| Compound | Space group | Case | Functional | Remark | Result | observed |
|---|---|---|---|---|---|---|
| Ba(IO$_3$)$_2$ | Fdd2 | - | r2SCAN+rVV10 | - | net magnetic moment 0.00 μB/atom | - |
| monoclinic FePO$_4$ | - | - | r2SCAN+U | - | formation energy -2.19 eV/atom | FePO4 (heterosite, Pnma): formation enthalpy -2.165 eV/atom |
| RbHgZnF$_6$ | P4$_2$/mmc | - | r²SCAN | - | volume 16.2 Å³/atom | - |
| C14 MgCo$_2$ | P6$_3$/mmc | double counting: fixed, bands: r2scan, kelvin: 600 | r2SCAN+DMFT at 600 K with a fixed double counting, paramagnetic, with an assumed rate for phonons | with mostly assumed scattering | resistivity at 600 K by DMFT 61 μΩ cm | - |
| Al3Ge2Sb2 | R3 | - | r²SCAN | - | volume 26.8 Å³/atom | - |
| Ti$_3$BN | Cmcm | - | r²SCAN | - | formation energy -1.17 eV/atom | - |
| BaZrTe$_3$ | Pnma | - | HSE | - | theoretical band gap 0.31 eV | - |
| TiBeC | P6$_3$/mmc | - | phonons alone in r2SCAN, at 300 K | - | mean free path of electrons at 300 K in r2SCAN 22.8 nm | - |
| CsGaSCl2 | Pnma | - | HSE | - | theoretical least direct gap 4.77 eV; theoretical band gap with spin-orbit coupling 4.75 eV; density 2.97 g/cm³; energy above competing phases -17 meV/atom | - |
| ErLuH$_2$O$_2$(101) | P-4m2 | - | r²SCAN | may be polar | surface energy 1.23 J/m2 | - |
| Ge$_2$SbAs$_3$ | Pbam | - | Meep, on r2SCAN+rVV10 with the gap of HSE06 | - | wire-grid extinction ratio at 365 nm 60.5 dB; wire-grid transmittance at 365 nm 58 % | - |
| Ba$_2$BiMgO$_6$ | Fm-3m | - | r2SCAN+rVV10 | - | plasma frequency along a 1.54 eV; plasma frequency along b 1.54 eV; plasma frequency along c 1.54 eV; highest plasma frequency of any direction 1.54 eV | - |